DFT results

Q: What does r²SCAN give for SnAu2Ti (space group P4/mmm, #123)?
A: The lattice parameter a is 4.149 Å, the c-axis length is 4.240 Å, the crystal density is 12.76 g cm⁻³ and the mean nearest-neighbour distance is 2.933 Å.

Task: estimate the r²SCAN result for AlGa4P3As2 (space group Imm2, #44).
Answer: lattice parameter a 3.921 Å, cell length b 19.60 Å, c-axis length 5.536 Å, crystal density 4.283 g cm⁻³ and mean nearest-neighbour distance 2.379 Å

Task: estimate the r²SCAN result for Ca2Rh3As (space group R-3m) (+0.5% biaxial strain in the (0001) plane).
Answer: lattice parameter a 5.551 Å, c-axis length 11.88 Å, crystal density 7.291 g cm⁻³, mean nearest-neighbour distance 2.671 Å, shortest Rh–neighbor distance in the first coordination shell 2.547 Å and distance from Rh to its farthest first-shell neighbor 3.163 Å

Task: estimate the r²SCAN result for NiLaCa2Ba (space group P4/mmm, #123).
Answer: lattice parameter a 5.902 Å, c-axis length 5.344 Å, crystal density 3.703 g cm⁻³, mean nearest-neighbour distance 3.045 Å and mean bond length at the Ba site for 12-fold coordination 4.045 Å